{"compound": "monoclinic CaGa2F6", "space_group": "#14", "method": "r²SCAN", "volume per atom [A^3/atom]": 21.5}
{"compound": "cubic mercury polonide (HgPo)", "space_group": "#225", "method": "linear response in PBEsol", "electron-phonon coupling parameter λel-ph": 1.25}
{"compound": "Sc2Sn3S7", "space_group": "C2/m", "method": "HSE", "theoretical Eg [eV]": 1.61}
{"compound": "cubic ScAg2Al", "space_group": "#225", "method": "phonons alone in PBEsol, at 300 K", "electron mean free path λ (300 K) [nm]": 8.2}